Calculated properties

Task: estimate the DFT-HSE06 result for a nearest-neighbor F_O–H_i pair in monoclinic hafnium oxide [P2_1/c, #14].
Answer: binding energy (positive if they attract) (F_O(+1) + H_i(+1) → F_O–H_i(+2)) -0.14 eV, binding energy (positive if they attract) (F_O(+1) + H_i(-1) → F_O–H_i(0)) 0.43 eV and binding energy (positive if they attract) (F_O(-1) + H_i(-1) → F_O–H_i(-2)) 0.56 eV